We ran LDA on a (001)-oriented surface of intermetallic CrRu2 (space group C2/m, no. 12) (film 18.1 angstroms in thickness) and found that its calculated bandgap is 0.0 eV.
When a film with its surfaces parallel to the (110) planes of Ta2S3 (tantalum sulfide) (approx. thickness 11 Å, V instead of the outermost Ta) is calculated with r2SCAN (remark: doubtful: the gap is so narrow that the bands may be crossed or inverted), the calculated bandgap is 0.1 eV.
We ran HSE06 on a (0001)-oriented surface of intermetallic Fe3Ir (space group R-3m, no. 166) (film 4.3 angstroms in thickness) and found that its calculated bandgap is 0.0 eV.
We ran HISS on a (100)-oriented surface of YInV2O8 (yttrium indium vanadium oxide) (space group I-4m2, no. 119) (film 10.5 angstroms in thickness) and found that its calculated bandgap is 5.0 eV.
We ran vdW-DF3-opt1 on a (100)-oriented surface of BaSO4 (space group Pnma, no. 62) (film 4.4 angstroms in thickness) and found that its calculated bandgap is 5.0 eV.
We ran HSEsol on a (10-10)-oriented surface of intermetallic MgYAl (space group P63/mmc, no. 194) (film 17.4 angstroms in thickness) and found that its calculated bandgap is 0.0 eV.
When a (010)-oriented surface of PdPtTeSe3 (space group Pc, no. 7) (film 18.0 angstroms in thickness) is calculated with r2SCAN, the calculated bandgap is 0.0 eV.
We ran HSE06 on a (010)-oriented surface of Sc3P (scandium phosphide) (space group Pnma, no. 62) (film 8.3 angstroms in thickness) and found that its calculated bandgap is 0.0 eV.
We ran HSE06 on a (110)-oriented surface of FeSi-type AlPd (film 13.7 angstroms in thickness) and found that its calculated bandgap is 0.0 eV.
We ran HSE06 on MnB4 (space group Pnnm) and found that its calculated bandgap is 0.0 eV.
When Zn2Cd3SeTe4 (space group Imm2, no. 44) is calculated with HISS, the calculated bandgap is 1.9 eV.
When a (11-20)-oriented surface of TaNbC (tantalum niobium carbide) (space group P3m1, no. 156) (film 7.8 angstroms in thickness) is calculated with HSE06, the calculated bandgap is 0.0 eV.
When a (010)-oriented surface of intermetallic TaNb2Mo3 (space group Cmmm, no. 65) (film 4.6 angstroms in thickness) is calculated with HISS+SOC, the calculated bandgap is 0.0 eV.
We ran HSE06 on a (110)-oriented surface of NaO3 (sodium oxide) (space group Imm2, no. 44) (film 13.4 angstroms in thickness) and found that its calculated bandgap is 0.0 eV.
When a (110)-oriented surface of intermetallic YScAuAg (space group F-43m, no. 216) (film 4.9 angstroms in thickness) is calculated with HISS, the calculated bandgap is 0.0 eV.
We ran PBEsol on the (10-10) surface of Ta2RuAl3 (space group P63/mmc) (13.3 Å film) and found that its calculated bandgap is 0.0 eV.
We ran HSE06+D3(BJ) on a two-dimensional crystal of intermetallic MgZnBi (space group C2/m, no. 12) (3L) and found that its calculated bandgap is 0.0 eV.
When CsRb2Ag3As2 (cesium rubidium silver arsenide) (space group R-3m, no. 166) is calculated with r2SCAN, the calculated bandgap is 1.6 eV.
When intermetallic La6ZnGa5 (space group Immm, no. 71) is calculated with HSE06, the calculated bandgap is 0.0 eV.
We ran HSE06 on the (11-20) surface of Ga4AlN2As3 (space group R3m) (3.7 Å film) and found that its calculated bandgap is 2.7 eV.
When a (110)-oriented surface of intermetallic Nb2VMo (space group F-43m, no. 216) (film 6.7 angstroms in thickness) is calculated with HSEsol, the calculated bandgap is 0.0 eV.
When SnPb2CaTe2S2 (space group P2/m, no. 10) is calculated with r2SCAN0 (remark: doubtful: the cell's symmetry or starting geometry may have kept it from a lower structure), the calculated bandgap is 1.2 eV.
When Pb2SrO2Cl2 (space group C2/m, no. 12) is calculated with HSE06, the calculated bandgap is 3.4 eV.
When a (110)-oriented surface of HfTi2V2N5 (hafnium titanium vanadium nitride) (space group I4/mmm, no. 139) (film 6.3 angstroms in thickness) is calculated with r2SCAN+SOC, the calculated bandgap is 0.0 eV.